DFT results

cubic YbHg (110) deposited on tetragonal Cu2ZnGeS4 (110), lattice match 2 by r²SCAN+rVV10 with HSE06 band edges (remark: this method failed a lab check: a barrier's change between two metals on one substrate) => electron barrier 0.613 eV, hole barrier 1.05 eV
Pt (111)/MgTiO3 (0001) by r²SCAN+rVV10 with HSE06 band edges => electron barrier 3.20 eV
3C-Ag (111) deposited on trigonal MgO2H2 (0001) by r²SCAN+rVV10 with HSE06 band edges (remark: this method failed a lab check: a barrier's change between two metals on one substrate) => electron barrier 4.80 eV, hole barrier 1.75 eV
Fm-3m TiN(100) on C2/m Lu2Si2O7(010) by r²SCAN+rVV10 with HSE06 band edges (remark: this method failed a lab check: a barrier's change between two metals on one substrate) => electron barrier 2.42 eV, hole barrier 4.31 eV
body-centered cubic Ta (110) deposited on cubic InSb (110) by r²SCAN+rVV10 with HSE06 band edges (remark: this method failed a lab check: a barrier's change between two metals on one substrate) => electron barrier -0.493 eV, hole barrier 0.581 eV
tetragonal Mo5Si3 (101) deposited on monoclinic ScAl3N4 (010) [wurtzite (11-20)] by r²SCAN+rVV10 with HSE06 band edges (remark: this method failed a lab check: a barrier's change between two metals on one substrate) => electron barrier 2.09 eV, hole barrier 2.95 eV
Pnnm CuSe2(001) on Pbcn MgTe2O5(010), fit 3 by r²SCAN+rVV10 with HSE06 band edges (remark: this method failed a lab check: a barrier's change between two metals on one substrate) => electron barrier 2.08 eV, hole barrier 1.19 eV
P213 CoSi(100) on Pnna GeAsSe(001) by r²SCAN+rVV10 with HSE06 band edges (remark: this method failed a lab check: a barrier's change between two metals on one substrate) => electron barrier 1.06 eV, hole barrier 1.21 eV
Pnma Ir3Si4(100) on P-3m1 SrMg2Bi2(10-11) by r²SCAN+rVV10 with HSE06 band edges (remark: this method failed a lab check: a barrier's change between two metals on one substrate) => electron barrier 0.776 eV
cubic CoSi2 (110) deposited on orthorhombic LiB3O5 (100) by r²SCAN+rVV10 with HSE06 band edges (remark: this method failed a lab check: a barrier's change between two metals on one substrate) => electron barrier 2.08 eV, hole barrier 6.34 eV
tetragonal Ta2Si (101) deposited on cubic BAs (110) by r²SCAN+rVV10 with HSE06 band edges (remark: this method failed a lab check: a barrier's change between two metals on one substrate) => electron barrier 1.31 eV, hole barrier 0.445 eV
V3Ge on Si(001) by r²SCAN with HSE06 band edges => electron barrier 0.455 eV, hole barrier 0.664 eV
AuGa2/ZnSe (110) metal-semiconductor junction by r²SCAN with HSE06 band edges (remark: this method failed a lab check: a barrier's change between two contacts on one III–V crystal; this method failed a lab check: a barrier's change between two nitrides or other such compounds on Si or Ge) => electron barrier 0.747 eV, hole barrier 1.54 eV
tetragonal Hf5Te4 (110) deposited on cubic AlP (110) by r²SCAN+rVV10 with HSE06 band edges (remark: this method failed a lab check: a barrier's change between two metals on one substrate) => electron barrier 0.726 eV, hole barrier 1.54 eV
body-centered cubic Nb (110) deposited on orthorhombic BaB2Se6 (001) by r²SCAN+rVV10 with HSE06 band edges (remark: this method failed a lab check: a barrier's change between two metals on one substrate) => electron barrier 0.636 eV, hole barrier 1.95 eV
HfGe on Ge(111) by r²SCAN with HSE06 band edges => electron barrier 0.103 eV, hole barrier 0.549 eV